Computed values

According to DFT-PBEsol, the point defect Mo(Zn) in stannite-type Cu2ZnSiTe4 (1 out of 4) (remark: doubtful: the moment doesn't fit the electron count, so bands are partly filled on this k-mesh) has a M_tot per cell of 1.852 Bohr magnetons and a maximum spin magnetic moment on a single atom of 1.057 Bohr magnetons. At the r2SCAN+D3(BJ)-ATM level, the point defect Cd(Ga) in β-AgGaO2 (1 out of 8) shows a M_tot per cell of 1 Bohr magnetons and a maximum spin magnetic moment on a single atom of 0.138 Bohr magnetons. At the GAM level, the point defect Cr(Nb) in cubic pyrochlore Ca2Nb2O7 (1 out of 8) shows a M_tot per cell of 1.03 Bohr magnetons and a maximum spin magnetic moment on a single atom of 1.734 Bohr magnetons. According to DFT-PBEsol, the point defect W(Si) in SiC2N4 [No. 224] (1 out of 8) has a M_tot per cell of 2 Bohr magnetons. According to TASK, Sb substituting for Mg in Mg2CdS2Se [Cmc21] (1 in 12) has a M_tot per cell of 1 Bohr magnetons and a maximum spin magnetic moment on a single atom of 0.348 Bohr magnetons. According to optPBE-vdW, the point defect Ga(Co) in natrochalcite-type NaH3Co2Mo2O10 (1 out of 4) (remark: doubtful: the moment doesn't fit the electron count, so bands are partly filled on this k-mesh) has a M_tot per cell of 2.763 Bohr magnetons and a maximum spin magnetic moment on a single atom of 2.399 Bohr magnetons. At the DFT (LDA) level, the point defect V(N)[0] in Cs2LiCoC6N6 [No. 225] (calculated in a cell of 32 atoms) shows a M_tot per cell of 1 Bohr magnetons and a maximum spin magnetic moment on a single atom of 0.841 Bohr magnetons. According to DFT-PBEsol, the point defect V(Se)[0] in FeSeS [No. 198] (calculated in a cell of 24 atoms) (remark: doubtful: the moment doesn't fit the electron count, so bands are partly filled on this k-mesh) has a M_tot per cell of 1.118 Bohr magnetons and a maximum spin magnetic moment on a single atom of 0.296 Bohr magnetons. According to DFT-r2SCAN, the point defect In(Mn) in MnS [No. 119] (1 out of 16) has a M_tot per cell of 4 Bohr magnetons and a maximum spin magnetic moment on a single atom of 4.277 Bohr magnetons. At the DFT-PBEsol level, the point defect V(In)[0] (site 3 of 3) in InAlP2 [No. 25] (calculated in a cell of 24 atoms) (remark: doubtful: the moment doesn't fit the electron count, so bands are partly filled on this k-mesh) shows a M_tot per cell of 1.476 Bohr magnetons and a maximum spin magnetic moment on a single atom of 0.186 Bohr magnetons. At the DFT-PBEsol level, the point defect Fe(Zn) in anti-bixbyite Zn3N2 (1 out of 24) shows a M_tot per cell of 4.074 Bohr magnetons and a maximum spin magnetic moment on a single atom of 3.015 Bohr magnetons. At the r2SCAN+rVV10 level, Cr substituting for V in Mg3VO4 [Cmmm] (1 in 4) shows a M_tot per cell of 1 Bohr magnetons and a maximum spin magnetic moment on a single atom of 3.290 Bohr magnetons. According to DFT-PBEsol, the point defect V(Al)[0] in K3AlO3 [No. 12] (calculated in a cell of 28 atoms) has a M_tot per cell of 3 Bohr magnetons and a maximum spin magnetic moment on a single atom of 0.810 Bohr magnetons. At the DFT-r2SCAN level, the point defect Ge(Bi) in PbBiO2Cl [No. 11] (1 out of 8) shows a M_tot per cell of 1 Bohr magnetons and a maximum spin magnetic moment on a single atom of 0.186 Bohr magnetons. At the DFT-PBEsol level, the point defect Zr(Ta) in Li2TaBiO6 [No. 146] (1 out of 7) (remark: doubtful: the moment doesn't fit the electron count, so bands are partly filled on this k-mesh) shows a M_tot per cell of 0.888 Bohr magnetons and a maximum spin magnetic moment on a single atom of 0.046 Bohr magnetons. According to DFT (LDA), a neutral B vacancy (site 2 of 2) in LaFe3B4O12 [R32] (40-atom cell) (remark: not the ground state) has a M_tot per cell of 27 Bohr magnetons and a maximum spin magnetic moment on a single atom of 4.175 Bohr magnetons. According to TASK, the point defect V(Sn)[0] in Mg3ZnSn2O8 [No. 44] (calculated in a cell of 28 atoms) has a M_tot per cell of 4.001 Bohr magnetons and a maximum spin magnetic moment on a single atom of 0.761 Bohr magnetons. According to DFT (LDA), the point defect As(Se) (site 2 of 2) in Ca5MnSe6 [No. 12] (1 out of 18) has a M_tot per cell of 14 Bohr magnetons and a maximum spin magnetic moment on a single atom of 4.733 Bohr magnetons. At the vdW-DF-C09 level, the point defect P(O) (site 2 of 3) in CaSeO3 [No. 14] (1 out of 24) shows a M_tot per cell of 1 Bohr magnetons and a maximum spin magnetic moment on a single atom of 0.636 Bohr magnetons. According to BEEF-vdW, the point defect Mg(Al)[0] in NaMg2AlS4 [No. 121] (calculated in a cell of 64 atoms) has a M_tot per cell of 0.998 Bohr magnetons and a maximum spin magnetic moment on a single atom of 0.107 Bohr magnetons. At the r2SCAN+D3(BJ) level, the point defect Nb(V) in VAl4O7 [No. 63] (1 out of 4) shows a M_tot per cell of 6 Bohr magnetons and a maximum spin magnetic moment on a single atom of 2.408 Bohr magnetons. At the r2SCAN+D3(BJ)-ATM level, a neutral P vacancy (8-fold site) in Ba2MgP2 [Cmc21] (30-atom cell) (remark: doubtful: the moment doesn't fit the electron count, so bands are partly filled on this k-mesh) shows a M_tot per cell of 0.833 Bohr magnetons and a maximum spin magnetic moment on a single atom of 0.078 Bohr magnetons. According to HSE06+D3(BJ), the point defect Al(Sn) in Hf2ZrSnSe8 [No. 156] (1 out of 4) (remark: doubtful) has a M_tot per cell of 1 Bohr magnetons. According to r2SCAN+rVV10, the point defect V(Sr)[0] in Sr2HgO2Br2 [No. 12] (calculated in a cell of 28 atoms) has a M_tot per cell of 2 Bohr magnetons and a maximum spin magnetic moment on a single atom of 0.612 Bohr magnetons. At the DFT-PBEsol level, the point defect Cd(Lu) in β-Lu2Si2O7 (1 out of 6) shows a M_tot per cell of 1 Bohr magnetons and a maximum spin magnetic moment on a single atom of 0.126 Bohr magnetons. At the DD-r2SCANH level, the point defect Si(S) (4-fold site) in Bi2OS2 [No. 67] (1 out of 12) (remark: doubtful: the moment doesn't fit the electron count, so bands are partly filled on this k-mesh) shows a M_tot per cell of 1 Bohr magnetons and a maximum spin magnetic moment on a single atom of 0.225 Bohr magnetons. At the DFT-PBEsol level, the point defect Hf(Bi) in BiRhF6 [No. 148] (1 out of 4) shows a M_tot per cell of 1 Bohr magnetons and a maximum spin magnetic moment on a single atom of 0.237 Bohr magnetons. At the MS-PBEl level, the point defect Ga(Mg) in MgO [No. 225] (doped with 12.5% gallium) (remark: doubtful) shows a M_tot per cell of 0.453 Bohr magnetons and a maximum spin magnetic moment on a single atom of 0.193 Bohr magnetons. According to DFT (LDA), Ag substituting for Sr in Ba2SrTeO6 [R-3] (1 in 4) has a M_tot per cell of 0.998 Bohr magnetons and a maximum spin magnetic moment on a single atom of 0.323 Bohr magnetons. At the DFT (LDA) level, the point defect O(i)[0] in BaGa [No. 166] (calculated in a cell of 28 atoms) (remark: doubtful) shows a M_tot per cell of 0.001 Bohr magnetons. At the DFT-PBEsol level, H substituting for O (site 2 of 3) in Ag6Mo2O7F3Cl [P3m1] (1 in 14) shows a M_tot per cell of 1 Bohr magnetons and a maximum spin magnetic moment on a single atom of 0.435 Bohr magnetons. According to DFT-PBEsol, the point defect V(Cd)[0] (site 2 of 3) in Cd3Zn4O7 [No. 160] (calculated in a cell of 42 atoms) (remark: doubtful: the moment doesn't fit the electron count, so bands are partly filled on this k-mesh) has a M_tot per cell of 1.408 Bohr magnetons and a maximum spin magnetic moment on a single atom of 0.380 Bohr magnetons.